Computed values

amorphous oxide of In and Zn in the atomic ratio 2:1, In atom (bonded to 4 O; 3.67 Å from the defect) at an O vacancy with one H 2.5 Å away (charge -1; as H on metal; the missing O was bonded to 4 In; the metals nearest to the vacant site are In at 1.6 Å, In at 1.9 Å, In at 2.4 Å, In at 2.6 Å and Zn at 3.6 Å) / LAK on r2SCAN geometries (remark: such values missed their lab check, which had only other elements; a learned potential made the glass; it may ionize in a larger cell; metals trap two of the electrons, and in HSE06 such forms are almost never as stable as charge +1) / C_Q(¹¹⁵In): 350 MHz
Mg<sub>3</sub>CdTe<sub>4</sub> in P-43m, cubic, vanadium dopant on a Mg site, ordered alloy / DD-RSH-CAM (remark: this method missed its lab check) / most positive stable charge state: 1 e / lowest stable net charge: 0.00 e
amorphous oxide of In and Ga in the atomic ratio 1:2, O atom (bonded to 2 In and 2 Ga; 3.86 Å from the defect) at an O vacancy (charge +2; the missing O was bonded to 1 In and 2 Ga; nearest metals Ga at 1.7 Å, Ga at 2.0 Å, In at 2.5 Å, Ga at 3.0 Å and Ga at 3.0 Å) / HSE06 on r2SCAN geometries (remark: such values missed their lab check; a learned potential made the glass; the sign means little, as η is near 1) / ¹⁷O quadrupolar coupling constant C_Q: 3.71 MHz
h-BN in P6<sub>3</sub>/mmc, hexagonal, defect pair of N on the B site and B on the N site, at the measured lattice, charge -1, spin 1/2, about C1 symmetry, nucleus: B with 3 N at 1.41 to 1.43 Å, 2.37 Å from the atom with the most spin / r2SCAN on HSE06 geometries (remark: this charge is never the stable one; in a test radical the isotropic part was over 25% off the all-electron value) / isotropic component of the boron-11 hyperfine interaction: 4.98 MHz / axial part b of the boron-11 hyperfine tensor (where A∥ = a + 2b): 1.93 MHz
rearranged bare C54-TiSi<sub>2</sub>(001) carrying 5.1 adsorbed Br per nm², 1.57 nm² surface cell / r2SCAN+rVV10 (remark: a rebuilt layer, which a real surface needn't reach; from a provisional projection) / mean Br-Ti ICOHP for added Br bonded to 1 Ti: -4.18 eV / mean ICOBI per Br–Ti bond, added Br with 1 Ti neighbors: 0.89
In<sub>2</sub>O<sub>3</sub> in the amorphous state, In atom (bonded to 6 O; 2.71 Å from the defect) at interstitial H (charge -1; as a hydroxyl; nearest metals In at 2.6 Å, In at 2.7 Å, In at 2.7 Å, In at 2.7 Å and In at 2.9 Å) / HSE06 on r2SCAN geometries (remark: such values missed their lab check, which had only other elements; a learned potential made the glass; it may ionize in a larger cell; metals trap two of the electrons, and in HSE06 such forms are almost never as stable as charge +1) / C_Q(¹¹⁵In): 89 MHz
a 4-atom Ni cluster on bare GaN(10-10), unreacted with the surface / r2SCAN+rVV10 (remark: this method missed its lab check) / heaped or upright form energy, taken relative to the flat-lying form: 0.70 eV
α-quartz GeO2 in P3121, Al on Ge's site next to Hf on Ge's site, charge 0, spin 1/2, about C1 symmetry, nucleus: O with 1 Al at 1.81 Å and 1 Hf at 2.03 Å, with the most spin / PBEsol on HSE06 geometries (remark: HSE06, which gave the structure, may spread the hole too far) / ¹⁷O isotropic hyperfine coupling constant: -20.2 MHz / axial component of the ¹⁷O hyperfine tensor, (A∥ − A<sub>iso</sub>)/2: -76.7 MHz / ¹⁷O NQCC: -8.58 MHz / atomic spin population (Voronoi partitioning): 0.526 electrons